Computed values

Crystal  System  Method  Remark  Result
diamond-structure Si (Fd-3m) in which Zn replaces 0.781% of the atoms (N_Zn = 3.9×10²⁰ cm⁻³)  periodic dopants in the neutral charge state, lattice vectors of the r2SCAN-relaxed undoped host, spin-orbit effects omitted  LAK on r²SCAN geometries  not checked against measurements; its carriers are neither clearly free nor bound  magnetic moment per dopant 0.77 μB; magnetic moment on Zn 0.07 μB; magnetic moment on Zn's neighbors 0.13 μB
F-43m GaAs containing 3.4×10²⁰ cm⁻³ of Pb_Ga defects (1.56% of Ga sites)  periodic dopants in the neutral charge state, lattice vectors of the r2SCAN-relaxed undoped host, spin-orbit effects omitted  LAK on r²SCAN geometries  not checked against measurements; its carriers are neither clearly free nor bound  magnetic moment per dopant 0.91 μB; magnetic moment on Pb 0.13 μB; magnetic moment on Pb's neighbors 0.36 μB
ZnO (space group P63mc) doped with 1.2×10²¹ cm⁻³ Tl (2.78% of the Zn sublattice)  periodic dopants in the neutral charge state, lattice vectors of the r2SCAN-relaxed undoped host, spin-orbit effects omitted  r²SCAN  not checked against measurements; its carriers are neither clearly free nor bound  magnetic moment per dopant 0.46 μB; magnetic moment on Tl 0.11 μB; magnetic moment on Tl's neighbors 0.21 μB
F-doped 2H-MoTe2 (P63/mmc, 6.25% of Te sites substituted, 1.6×10²¹ cm⁻³)  no SOC, bulk layered, periodic neutral dopants at the undoped r2SCAN+rVV10 lattice constants, 3m site  TASK on r²SCAN+rVV10 geometries  not checked against measurements; another form is close in energy, and other methods may prefer it  magnetic moment per dopant 0.96 μB; magnetic moment on F 0.00 μB; magnetic moment on F's neighbors 1.05 μB
F-43m GaP containing 3.9×10²⁰ cm⁻³ of Ge_Ga defects (1.56% of Ga sites)  periodic dopants in the neutral charge state, lattice vectors of the r2SCAN-relaxed undoped host, spin-orbit effects omitted  LAK on r²SCAN geometries  not checked against measurements; its carriers are neither clearly free nor bound  magnetic moment per dopant 0.17 μB; magnetic moment on Ge 0.04 μB; magnetic moment on Ge's neighbors 0.05 μB
N-substituted Si3Ge (P-4m2, 3.12% of Ge atoms replaced, dopant density 3.8×10²⁰ cm⁻³)  ordered alloy, neutral dopant supercell, cell not relaxed after doping (undoped r2SCAN lattice), m site, no spin-orbit  TASK on r²SCAN geometries  not checked against measurements; another form is close in energy, and other methods may prefer it  magnetic moment per dopant 1 μB; magnetic moment on N 0.05 μB; magnetic moment on N's neighbors 0.28 μB
P-4m2 phase of GaAlAs2 in which oxygen substitutes for 6.25% of the arsenic atoms (1.4×10²¹ dopants per cm³)  ordered alloy, periodic array of neutral dopants, at the undoped r2SCAN lattice, site symmetry mm2, no spin-orbit coupling  TASK on r²SCAN geometries  not checked against measurements; another form is close in energy, and other methods may prefer it  magnetic moment per dopant 1 μB; magnetic moment on O 0.03 μB; magnetic moment on O's neighbors 0.34 μB
InP (F-43m) with Sn on 3.12% of the P sites (6.1×10²⁰ cm⁻³)  periodic array of neutral dopants, at the undoped r2SCAN+rVV10 lattice, no spin-orbit coupling  LAK on r²SCAN geometries  not checked against measurements; its carriers are neither clearly free nor bound  magnetic moment per dopant 0.94 μB; magnetic moment on Sn 0.18 μB; magnetic moment on Sn's neighbors 0.10 μB
P-4m2 phase of InAlP2 in which tin substitutes for 12.5% of the indium atoms (1.4×10²¹ dopants per cm³)  ordered alloy phase, periodic dopants in the neutral charge state, undoped r2SCAN lattice vectors, spin-orbit effects omitted  r²SCAN  not checked against measurements; the moment in the relaxation may come from a coarse k-mesh  magnetic moment per dopant 0.10 μB
substitutional Si_(1−x)Cd_x (Fd-3m, x = 3.12%, [Cd] = 1.5×10²¹ cm⁻³)  ordered neutral dopants, r2SCAN lattice parameters of the pristine host, site symmetry -43m  r²SCAN  not checked against measurements; the moment in the relaxation may come from a coarse k-mesh  magnetic moment per dopant 0.86 μB
F-doped 2H-MoS2 (P63/mmc, 6.25% of S sites substituted, 2.3×10²¹ cm⁻³)  bulk layered crystal, periodic neutral dopants, undoped r2SCAN+rVV10 lattice, site symmetry m, no SOC  LAK on r²SCAN+rVV10 geometries  not checked against measurements; another form is close in energy, and other methods may prefer it  magnetic moment per dopant 1 μB; magnetic moment on F 0.05 μB; magnetic moment on F's neighbors 0.98 μB
AlN (space group P63mc) doped with 1.3×10²¹ cm⁻³ Se (2.78% of the N sublattice)  neutral dopant superlattice, lattice fixed at the undoped r2SCAN value, Cs site, without SOC  r²SCAN  not checked against measurements  magnetic moment per dopant 1 μB; magnetic moment on Se 0.00 μB; magnetic moment on Se's neighbors 0.12 μB
substitutional Si_(1−x)Mn_x (Fd-3m, x = 3.12%, [Mn] = 1.5×10²¹ cm⁻³)  periodic dopants in the neutral charge state, lattice vectors of the r2SCAN-relaxed undoped host, spin-orbit effects omitted  TASK on r²SCAN geometries  not checked against measurements; its carriers are neither clearly free nor bound  magnetic moment per dopant 3 μB; magnetic moment on Mn 3.75 μB; magnetic moment on Mn's neighbors -0.45 μB
3C-SiC:V (F-43m, 1.56% of Si sites, [V] = 7.6×10²⁰ cm⁻³)  periodically repeated neutral impurity with -42m point symmetry, at the pure host's r2SCAN lattice constants, SOC not included  TASK on r²SCAN geometries  not checked against measurements; another form is close in energy, and other methods may prefer it  magnetic moment per dopant 1 μB; magnetic moment on V 1.10 μB; magnetic moment on V's neighbors -0.16 μB
cubic ZnS (F-43m) with Ga on 6.25% of the Zn sites (1.6×10²¹ cm⁻³)  periodic array of neutral dopants, at the undoped r2SCAN lattice, no spin-orbit coupling  r²SCAN  not checked against measurements; its carriers are neither clearly free nor bound  magnetic moment per dopant 0.95 μB; magnetic moment on Ga 0.29 μB; magnetic moment on Ga's neighbors 0.36 μB